Relaxed structures from a DFT study of interstitial O near the interface of Al2O3 on Ge(001)

They can include metastable forms and reference structures, such as a clean host or a free molecule. Learned potentials proposed many of the starting structures, and made any amorphous part.

A periodic cell (Al52Ge96H4O91, charge +1, net moment 1 μB), relaxed in r2SCAN:
243
Lattice="11.3521 0 0 0 11.3521 0 0.9681 0.4424 29.8057" pbc="T T T"
O 8.522 8.747 0.089
Ge 5.09 10.576 0.287
Ge 2.114 2.077 0.423
Ge 4.438 4.257 0.449
Ge 7.518 1.412 0.654
Ge 10.566 4.83 0.708
Ge 1.05 6.498 0.782
Ge 7.45 7.444 0.815
Ge 9.884 9.69 0.883
Ge 3.539 0.55 1.658
Ge 5.979 2.91 1.898
Ge 0.307 3.006 1.898
Ge 3.073 5.734 1.93
Ge 5.806 8.813 1.936
O 2.018 11.001 2.026
Ge 8.796 5.791 2.065
Ge 0.124 8.34 2.107
Ge 8.778 0.051 2.19
Ge 4.452 7.259 3.296
Ge 10.28 1.544 3.375
Ge 1.746 4.3 3.441
Ge 7.307 4.375 3.352
Ge 1.477 9.933 3.369
Ge 4.647 1.591 3.508
Ge 7.313 9.991 3.516
Ge 10.087 7.129 3.631
Ge 8.786 2.961 4.771
Ge 5.901 5.838 4.758
Ge 3.077 8.654 4.772
Ge 0.252 0.111 4.86
Ge 5.97 0.106 4.912
Ge 3.126 2.922 4.89
Ge 0.287 5.713 4.873
Ge 8.724 8.616 4.967
Ge 4.524 4.408 6.236
Ge 1.669 7.224 6.231
Ge 4.497 10.038 6.244
Ge 1.701 1.497 6.285
Ge 7.397 1.552 6.265
Ge 10.192 4.334 6.26
Ge 7.302 7.175 6.299
Ge 10.169 10.074 6.295
Ge 8.779 0.138 7.723
Ge 0.257 2.93 7.682
Ge 5.952 2.983 7.658
Ge 3.097 5.812 7.663
Ge 8.778 5.767 7.674
Ge 5.903 8.633 7.687
Ge 11.598 8.628 7.674
Ge 3.116 11.44 7.697
Ge 4.541 1.536 9.087
Ge 10.211 1.541 9.125
Ge 1.68 4.379 9.084
Ge 7.382 4.36 9.094
Ge 4.501 7.219 9.092
Ge 10.181 7.202 9.105
Ge 1.676 10.037 9.078
Ge 7.338 10.052 9.104
Ge 3.078 2.927 10.506
Ge 8.781 2.949 10.537
Ge 5.963 5.809 10.464
Ge 11.625 5.798 10.535
Ge 3.072 8.626 10.501
Ge 8.76 8.635 10.53
Ge 5.967 11.499 10.548
Ge 11.651 11.475 10.504
Ge 4.544 4.38 11.82
Ge 10.232 4.333 11.94
Ge 7.325 7.203 11.946
Ge 4.478 10.064 11.874
Ge 10.21 10.095 11.882
Ge 1.678 1.506 11.989
Ge 7.41 1.544 12.006
Ge 1.676 7.251 11.964
Ge 5.919 3.026 13.316
Ge 3.156 5.765 13.258
Ge 8.815 5.777 13.319
Ge 5.848 8.66 13.31
Ge 11.549 2.861 13.447
Ge 11.602 8.748 13.355
Ge 3.117 11.425 13.404
Ge 8.924 11.499 13.415
Ge 1.789 4.303 14.644
Ge 7.337 10.077 14.609
Ge 4.637 1.477 14.734
Ge 4.455 7.197 14.748
Ge 10.18 7.291 14.69
Ge 7.447 4.32 14.758
Ge 1.616 10.14 14.908
Ge 10.124 1.619 15.112
Ge 11.749 5.866 15.842
Ge 6.422 0.46 16.001
Ge 6.258 6.055 15.997
Ge 8.552 8.571 16.032
Ge 3.102 2.789 16.108
Ge 2.755 8.348 16.168
Ge 7.867 2.47 16.406
Ge 0.566 0.45 16.587
O 7.462 7.233 16.667
O 1.48 7.051 16.827
H 11.027 5.175 17.01
O 1.761 1.909 17.092
O 6.366 3.136 17.372
O 9.097 9.506 17.372
H 5.91 11.533 17.404
O 3.577 9.124 17.46
O 3.581 3.547 17.645
O 5.77 5.848 17.72
O 8.694 2.317 18.055
O 11.703 11.008 18.094
O 6.467 9.149 18.184
Al 5.235 4.229 18.406
Al 1.836 3.155 18.584
Al 0.992 6.758 18.602
Al 6.589 7.351 18.562
Al 4.775 9.175 18.689
O 1.691 5.091 18.81
Al 7.047 2.41 19
O 11.405 3.064 18.979
Al 8.353 9.371 18.987
O 5.779 1.268 19.205
O 1.275 8.335 19.179
O 10.75 6.207 19.332
O 8.139 7.576 19.384
Al 11.699 9.783 19.398
Al 9.867 2.218 19.546
O 5.053 7.679 19.58
O 6.595 3.956 19.718
O 4.36 4.779 19.833
O 10.062 9.164 19.828
O 4.451 10.398 19.92
Al 11.195 4.581 20.045
O 7.707 10.657 20.037
O 2.489 3.012 20.229
Al 6.021 11.287 20.216
Al 2.707 4.931 20.345
Al 9.787 7.437 20.33
O 8.107 1.893 20.357
O 10.262 0.694 20.555
O 9.768 3.736 20.69
O 1.357 10.701 20.7
Al 5.625 4.427 21.142
O 2.959 6.584 21.085
Al 3.097 10.483 21.093
O 1.059 4.977 21.287
Al 4.532 7.505 21.282
Al 8.537 11.661 21.356
Al 8.419 3.114 21.63
Al 11.617 0.445 21.663
O 5.66 6.126 21.695
O 11.173 7.393 21.714
O 8.782 6.977 21.813
Al 2.728 2.39 21.878
Al 1.402 6.628 21.93
O 3.459 0.657 22.017
O 3.516 9.001 22.008
O 6.278 11.533 21.983
O 4.571 3.296 22.061
O 6.252 8.515 22.096
O 0.971 1.897 22.329
O 7.261 4.205 22.34
Al 7.079 6.979 22.281
O 8.826 1.661 22.584
O 8.506 10.336 22.676
Al 4.923 0.609 23.061
Al 10.045 7.113 23.054
Al 6.77 9.862 23.111
O 11.276 10.893 23.167
O 2.583 3.253 23.499
O 1.727 6.72 23.591
Al 4.304 3.462 23.813
Al 3.857 9.082 23.765
O 7.407 6.437 23.948
O 5.129 10.384 23.864
Al 9.762 10.252 23.975
Al 0.907 2.691 24.06
Al 7.123 4.581 24.104
O 10.389 5.789 24.22
O 10.014 8.463 24.18
O 4.847 1.835 24.314
Al 8.88 1.828 24.297
O 4.462 7.603 24.346
O 10.305 2.892 24.433
O 5.315 4.774 24.519
O 7.393 2.76 24.586
Al 1.057 10.92 24.572
Al 12.134 5.931 24.718
O 2.603 10.034 24.65
O 7.161 9.115 24.827
O 9.044 11.564 25.013
O 1.327 1.238 25.074
O 0.875 4.246 25.177
Al 9.95 4.404 25.389
Al 4.919 6.355 25.409
Al 7.669 7.463 25.367
O 11.245 10.066 25.607
O 8.172 4.718 25.677
Al 10.737 8.271 25.945
Al 5.197 1.478 26.056
O 12.022 6.988 26.133
O 6.6 11.738 26.189
Al 7.328 3.244 26.344
Al 6.445 9.979 26.255
O 9.066 7.641 26.411
Al 3.26 10.161 26.383
O 3.748 0.585 26.465
O 6.358 6.879 26.453
O 2.775 3.105 26.638
O 3.776 5.91 26.685
Al 2.148 1.441 26.79
O 5.676 2.989 26.826
Al 8.419 11.678 26.76
O 8.531 2.148 26.943
O 2.777 8.508 26.947
O 4.907 9.583 26.939
Al 0.923 3.844 26.951
O 10.463 4.057 27.049
Al 2.139 6.853 27.252
O 7.935 9.96 27.322
O 1.725 10.979 27.273
O 11.962 2.181 27.513
Al 11.304 10.569 27.464
Al 3.47 4.384 27.552
O 10.018 11.742 27.604
O 10.732 8.906 27.675
Al 10.169 2.278 27.774
O 1.784 5.107 27.842
Al 9 8.668 27.941
Al 6.423 6.809 28.253
Al 3.907 8.601 28.407
H 5.645 10.491 28.747
O 6.358 5.18 28.89
O 8.007 7.471 28.887
O 2.652 1.387 28.967
O 2.504 7.363 28.966
H 10.961 5.003 29.136
O 5.235 7.718 29.053
Al 2.19 11.054 29.066
O 3.974 3.881 29.285
O 3.4 9.939 29.404
O 11.818 10.769 29.351
O 9.666 2.617 29.453
O 7.439 0.708 29.576

A periodic cell (Al52Ge96H4O91, charge -1, net moment 1 μB), relaxed in r2SCAN:
243
Lattice="11.3521 0 0 0 11.3521 0 0.9681 0.4424 29.8057" pbc="T T T"
O 8.479 8.766 0.065
Ge 5.2 10.658 0.135
Ge 2.241 1.974 0.521
Ge 4.398 4.253 0.454
Ge 7.511 1.466 0.604
Ge 10.61 4.844 0.763
Ge 1.085 6.524 0.831
Ge 7.387 7.465 0.812
Ge 9.86 9.697 0.872
Ge 5.942 2.899 1.881
Ge 0.307 2.974 1.951
Ge 3.077 5.698 1.989
Ge 3.505 11.296 2
Ge 8.82 5.812 2.117
Ge 0.168 8.422 2.094
Ge 5.706 8.921 2.072
Ge 8.751 0.073 2.156
O 4.22 9.771 2.731
Ge 1.602 10.067 3.286
Ge 10.241 1.547 3.403
Ge 7.314 4.343 3.373
Ge 4.508 7.138 3.382
Ge 4.602 1.555 3.467
Ge 1.728 4.279 3.487
Ge 7.356 10.011 3.549
Ge 10.151 7.169 3.65
Ge 3.055 8.623 4.714
Ge 0.257 0.1 4.824
Ge 8.764 2.941 4.809
Ge 5.91 5.737 4.826
Ge 5.963 0.119 4.913
Ge 3.141 2.903 4.898
Ge 0.311 5.727 4.916
Ge 8.749 8.615 4.984
Ge 4.479 10.008 6.209
Ge 1.7 1.48 6.282
Ge 7.386 1.527 6.305
Ge 4.526 4.349 6.303
Ge 10.191 4.33 6.266
Ge 1.701 7.226 6.277
Ge 7.31 7.155 6.303
Ge 10.2 10.057 6.311
Ge 8.797 0.12 7.73
Ge 0.26 2.919 7.679
Ge 5.949 2.937 7.712
Ge 3.1 5.785 7.69
Ge 8.783 5.758 7.687
Ge 0.253 8.602 7.7
Ge 5.896 8.623 7.668
Ge 3.118 11.41 7.685
Ge 4.525 1.497 9.119
Ge 10.218 1.531 9.136
Ge 7.384 4.348 9.111
Ge 1.677 4.356 9.107
Ge 4.511 7.207 9.1
Ge 10.178 7.188 9.132
Ge 1.678 10.026 9.093
Ge 7.34 10.031 9.104
Ge 3.065 2.898 10.523
Ge 8.787 2.939 10.543
Ge 5.968 5.801 10.471
Ge 3.079 8.614 10.501
Ge 8.752 8.616 10.541
Ge 11.655 11.464 10.511
Ge 11.626 5.781 10.55
Ge 5.975 11.475 10.557
Ge 4.538 4.366 11.819
Ge 4.482 10.047 11.886
Ge 10.203 10.087 11.889
Ge 1.663 1.493 12.02
Ge 7.413 1.536 12.016
Ge 10.229 4.32 11.961
Ge 1.677 7.247 11.975
Ge 7.323 7.187 11.967
Ge 5.917 3.024 13.309
Ge 3.157 5.757 13.254
Ge 8.808 5.759 13.329
Ge 5.848 8.646 13.314
Ge 11.605 8.746 13.355
Ge 3.123 11.41 13.404
Ge 8.929 11.492 13.421
Ge 11.534 2.845 13.469
Ge 1.786 4.298 14.643
Ge 7.331 10.075 14.611
Ge 4.638 1.477 14.729
Ge 10.175 7.286 14.686
Ge 7.434 4.307 14.779
Ge 4.454 7.186 14.758
Ge 1.622 10.139 14.924
Ge 10.109 1.605 15.155
Ge 11.75 5.867 15.836
Ge 6.438 0.487 15.989
Ge 6.248 6.048 15.989
Ge 8.548 8.567 16.026
Ge 3.101 2.785 16.102
Ge 2.767 8.352 16.154
Ge 7.933 2.462 16.373
Ge 0.56 0.433 16.57
O 7.453 7.232 16.679
O 1.476 7.056 16.829
H 11.032 5.176 17.009
O 1.764 1.904 17.095
O 6.375 3.139 17.379
O 9.102 9.493 17.374
H 5.922 11.511 17.377
O 3.579 9.119 17.466
O 3.577 3.548 17.645
O 5.762 5.849 17.721
O 8.706 2.327 18.064
O 11.706 11.001 18.095
O 6.477 9.158 18.193
Al 5.245 4.223 18.395
Al 6.597 7.349 18.538
Al 1.844 3.148 18.57
Al 0.989 6.761 18.588
Al 4.783 9.18 18.684
O 1.687 5.093 18.813
Al 7.053 2.424 18.983
O 11.413 3.064 18.983
Al 8.347 9.374 18.981
O 5.775 1.296 19.231
O 1.272 8.327 19.198
O 10.749 6.209 19.329
O 8.137 7.578 19.386
Al 11.699 9.782 19.39
Al 9.869 2.225 19.538
O 5.06 7.684 19.575
O 6.614 3.97 19.724
O 4.367 4.775 19.829
O 10.061 9.169 19.83
O 4.458 10.403 19.919
Al 11.205 4.583 20.036
O 7.71 10.666 20.037
O 2.495 3.015 20.223
Al 6.026 11.301 20.212
Al 2.712 4.932 20.334
Al 9.786 7.441 20.321
O 8.109 1.9 20.357
O 10.263 0.703 20.556
O 9.776 3.743 20.689
O 1.361 10.705 20.699
Al 5.633 4.433 21.133
O 2.965 6.583 21.082
Al 3.101 10.487 21.087
O 1.064 4.979 21.286
Al 4.534 7.509 21.271
Al 8.539 0.323 21.354
Al 8.419 3.124 21.621
Al 11.62 0.452 21.655
O 5.661 6.133 21.694
O 11.176 7.398 21.708
O 8.785 6.987 21.811
Al 2.735 2.397 21.869
Al 1.404 6.633 21.919
O 3.462 0.663 22.011
O 3.517 9.005 22.002
O 6.282 11.539 21.984
O 4.585 3.299 22.061
O 6.255 8.524 22.093
O 0.975 1.907 22.317
O 7.271 4.225 22.334
Al 7.081 6.988 22.273
O 8.823 1.674 22.587
O 8.509 10.347 22.674
Al 10.049 7.127 23.048
Al 4.924 0.619 23.056
Al 6.771 9.873 23.106
O 11.275 10.907 23.162
O 2.587 3.265 23.485
O 1.726 6.737 23.581
Al 4.308 3.47 23.811
Al 3.857 9.088 23.762
O 7.404 6.454 23.941
O 5.124 10.391 23.852
Al 0.907 2.712 24.043
Al 9.761 10.269 23.979
Al 7.12 4.6 24.095
O 10.394 5.806 24.215
O 10.02 8.478 24.171
O 4.842 1.84 24.313
Al 8.877 1.844 24.305
O 4.449 7.606 24.346
O 10.307 2.912 24.417
O 5.312 4.788 24.516
O 7.386 2.781 24.568
O 2.595 10.04 24.641
Al 1.053 10.934 24.567
Al 12.141 5.952 24.718
O 7.158 9.127 24.821
O 1.334 1.256 25.049
O 9.037 11.576 25.013
O 0.886 4.264 25.16
Al 9.949 4.422 25.376
Al 4.91 6.365 25.419
Al 7.662 7.474 25.366
O 11.232 10.086 25.597
O 8.172 4.738 25.661
Al 10.731 8.284 25.942
Al 5.197 1.488 26.058
O 12.026 7.01 26.129
O 6.6 0.396 26.179
Al 7.33 3.264 26.327
Al 6.442 9.989 26.253
O 6.351 6.889 26.447
O 9.064 7.657 26.401
Al 3.25 10.172 26.372
O 3.742 0.603 26.464
O 2.78 3.131 26.631
O 3.767 5.926 26.694
Al 2.146 1.47 26.762
O 5.69 2.993 26.814
Al 8.407 11.701 26.774
O 8.56 2.177 26.881
Al 0.923 3.868 26.938
O 4.885 9.585 26.877
O 10.469 4.085 27.029
O 2.737 8.546 26.985
O 1.707 11.011 27.24
Al 2.136 6.871 27.277
O 7.93 9.97 27.319
O 11.961 2.198 27.477
Al 11.287 10.587 27.461
O 10.009 0.413 27.6
Al 3.454 4.4 27.586
O 10.727 8.92 27.664
Al 10.174 2.307 27.761
O 1.768 5.129 27.835
Al 8.996 8.676 27.953
Al 6.406 6.835 28.257
Al 3.881 8.629 28.441
H 5.591 10.728 28.591
O 6.295 5.213 28.88
O 8.006 7.462 28.864
O 2.628 1.407 29.01
O 2.553 7.344 28.991
O 5.266 7.816 29.036
Al 2.159 11.083 29.019
H 11.006 5.04 29.187
O 3.966 3.866 29.279
O 11.798 10.778 29.324
O 7.444 0.884 29.354
O 9.688 2.671 29.428
O 3.357 9.976 29.426

A periodic cell (Al52Ge96H4O91), relaxed in r2SCAN:
243
Lattice="11.3521 0 0 0 11.3521 0 0.9681 0.4424 29.8057" pbc="T T T"
O 8.533 8.683 0.104
Ge 4.815 11.001 0.079
Ge 4.418 4.214 0.485
Ge 7.48 1.488 0.637
Ge 2.035 1.982 0.551
O 5.408 9.434 0.62
Ge 10.613 4.845 0.73
Ge 1.056 6.538 0.81
Ge 7.526 7.328 0.833
Ge 9.88 9.669 0.881
Ge 3.348 0.387 1.919
Ge 5.994 2.95 1.947
Ge 0.278 3.027 1.941
Ge 3.063 5.718 1.931
Ge 8.735 0.053 2.123
Ge 8.898 5.787 2.123
Ge 0.237 8.456 2.103
Ge 5.923 8.605 2.083
Ge 1.755 10.127 3.218
Ge 10.241 1.532 3.371
Ge 7.341 4.414 3.407
Ge 4.408 7.192 3.381
Ge 4.646 1.623 3.532
Ge 1.745 4.308 3.471
Ge 7.329 10.033 3.547
Ge 10.179 7.222 3.646
Ge 0.343 0.134 4.77
Ge 8.79 2.961 4.8
Ge 5.92 5.84 4.819
Ge 3.061 8.683 4.78
Ge 5.968 0.136 4.933
Ge 3.149 2.959 4.924
Ge 0.31 5.745 4.894
Ge 8.753 8.652 4.979
Ge 1.717 1.518 6.288
Ge 7.41 1.561 6.299
Ge 4.549 4.418 6.292
Ge 10.21 4.35 6.268
Ge 1.685 7.244 6.263
Ge 7.331 7.205 6.321
Ge 4.508 10.045 6.257
Ge 10.246 10.103 6.261
Ge 8.835 0.151 7.707
Ge 0.273 2.948 7.687
Ge 5.967 2.982 7.697
Ge 3.123 5.837 7.688
Ge 8.797 5.779 7.685
Ge 0.261 8.644 7.688
Ge 5.925 8.655 7.702
Ge 3.125 11.452 7.7
Ge 4.547 1.538 9.115
Ge 10.231 1.56 9.14
Ge 1.695 4.393 9.1
Ge 7.399 4.375 9.114
Ge 4.525 7.242 9.118
Ge 10.194 7.215 9.123
Ge 1.69 10.052 9.096
Ge 7.378 10.072 9.106
Ge 3.082 2.932 10.521
Ge 8.797 2.962 10.548
Ge 5.979 5.822 10.478
Ge 11.638 5.808 10.549
Ge 3.087 8.643 10.512
Ge 8.772 8.641 10.543
Ge 11.664 11.487 10.513
Ge 5.997 0.158 10.553
Ge 4.552 4.389 11.828
Ge 4.501 10.075 11.885
Ge 10.218 10.108 11.895
Ge 1.677 1.517 12.016
Ge 7.426 1.56 12.025
Ge 10.242 4.343 11.962
Ge 7.339 7.209 11.969
Ge 1.688 7.268 11.981
Ge 5.925 3.04 13.318
Ge 3.166 5.774 13.261
Ge 8.819 5.777 13.335
Ge 5.859 8.666 13.315
Ge 11.614 8.763 13.361
Ge 3.133 11.43 13.403
Ge 8.94 11.511 13.426
Ge 11.544 2.861 13.469
Ge 1.795 4.311 14.646
Ge 7.345 10.088 14.614
Ge 4.644 1.49 14.735
Ge 10.185 7.303 14.695
Ge 7.443 4.321 14.785
Ge 4.463 7.204 14.763
Ge 1.632 10.153 14.927
Ge 10.116 1.625 15.162
Ge 11.758 5.878 15.84
Ge 6.442 0.491 15.993
Ge 6.253 6.059 15.995
Ge 8.552 8.577 16.037
Ge 3.104 2.792 16.109
Ge 2.767 8.358 16.163
Ge 7.92 2.474 16.388
Ge 0.561 0.439 16.576
O 7.46 7.238 16.68
O 1.486 7.057 16.836
H 11.033 5.185 17.007
O 1.764 1.909 17.094
O 6.371 3.135 17.385
O 9.098 9.501 17.387
H 5.931 11.523 17.386
O 3.579 9.125 17.472
O 3.579 3.549 17.651
O 5.769 5.848 17.724
O 8.698 2.319 18.07
O 11.709 10.996 18.094
O 6.473 9.152 18.202
Al 5.243 4.223 18.403
Al 1.836 3.144 18.579
Al 0.989 6.754 18.601
Al 6.595 7.346 18.552
Al 4.779 9.174 18.694
O 1.683 5.084 18.819
Al 7.045 2.409 18.994
O 11.405 3.054 18.989
Al 8.347 9.368 18.996
O 5.774 1.272 19.229
O 1.271 8.322 19.202
O 10.748 6.202 19.341
O 8.136 7.572 19.396
Al 11.696 9.775 19.393
Al 9.862 2.213 19.548
O 5.055 7.675 19.582
O 6.604 3.954 19.734
O 4.361 4.771 19.835
O 10.06 9.159 19.841
O 4.451 10.391 19.933
Al 11.195 4.573 20.045
O 7.703 10.65 20.057
O 2.488 3.003 20.23
Al 6.019 11.286 20.228
Al 2.705 4.919 20.344
Al 9.782 7.431 20.336
O 8.101 1.884 20.364
O 10.255 0.688 20.564
O 9.765 3.731 20.695
O 1.353 10.693 20.705
Al 5.621 4.42 21.142
O 2.954 6.568 21.094
Al 3.091 10.47 21.096
O 1.056 4.962 21.295
Al 4.524 7.491 21.274
Al 8.535 11.658 21.367
Al 8.408 3.111 21.626
Al 11.611 0.434 21.664
O 5.652 6.119 21.704
O 11.166 7.379 21.73
O 8.774 6.969 21.823
Al 2.72 2.381 21.877
Al 1.395 6.612 21.938
O 3.446 0.646 22.024
O 3.509 8.985 22.01
O 6.265 11.52 22.001
O 4.567 3.289 22.065
O 6.244 8.508 22.12
O 0.96 1.891 22.329
O 7.258 4.204 22.35
Al 7.071 6.972 22.289
O 8.815 1.662 22.594
O 8.495 10.332 22.696
Al 4.905 0.595 23.07
Al 10.034 7.101 23.066
Al 6.758 9.858 23.129
O 11.265 10.879 23.167
O 2.574 3.245 23.499
O 1.718 6.71 23.601
Al 4.295 3.455 23.814
Al 3.849 9.058 23.766
O 5.107 10.371 23.877
O 7.397 6.432 23.958
Al 9.754 10.244 23.992
Al 0.895 2.69 24.055
Al 7.11 4.577 24.11
O 10.384 5.781 24.238
O 9.994 8.448 24.196
O 4.827 1.824 24.32
Al 8.866 1.829 24.309
O 10.296 2.892 24.442
O 4.443 7.59 24.384
O 5.302 4.765 24.527
O 7.372 2.757 24.592
O 2.587 10.01 24.648
Al 1.044 10.9 24.568
Al 12.131 5.923 24.735
O 7.135 9.109 24.856
O 9.031 11.563 25.023
O 1.319 1.224 25.053
O 0.886 4.237 25.189
Al 9.935 4.401 25.404
Al 4.895 6.331 25.44
Al 7.64 7.452 25.384
O 11.217 10.06 25.601
O 8.158 4.712 25.686
Al 10.708 8.249 25.961
Al 5.177 1.469 26.059
O 12.011 6.972 26.158
O 6.583 11.732 26.188
Al 7.306 3.242 26.35
Al 6.43 9.972 26.293
O 9.034 7.631 26.432
Al 3.254 10.132 26.373
O 3.726 0.568 26.464
O 6.341 6.848 26.471
O 2.771 3.08 26.666
O 3.76 5.86 26.713
Al 2.12 1.428 26.75
O 5.652 2.98 26.83
Al 8.398 11.682 26.767
O 8.529 2.155 26.921
O 2.779 8.489 26.95
Al 0.924 3.837 26.965
O 4.894 9.589 26.986
O 10.464 4.063 27.057
O 1.697 10.964 27.241
Al 2.139 6.828 27.28
O 7.914 9.967 27.354
O 11.943 2.161 27.485
Al 11.264 10.563 27.454
Al 3.475 4.333 27.616
O 9.988 11.744 27.618
O 10.695 8.904 27.671
Al 10.155 2.284 27.776
O 1.788 5.076 27.89
Al 8.965 8.658 27.974
Al 6.395 6.755 28.276
Al 3.898 8.602 28.429
H 5.175 11.385 28.511
O 6.314 5.115 28.894
O 7.983 7.429 28.912
O 2.585 1.358 29.039
O 2.447 7.395 28.975
O 5.146 7.6 29.034
Al 2.147 11.027 29.01
H 10.965 5.038 29.174
O 11.787 10.746 29.323
O 9.671 2.65 29.449
O 3.963 3.761 29.376
O 3.365 9.945 29.436
O 7.265 1.026 29.472
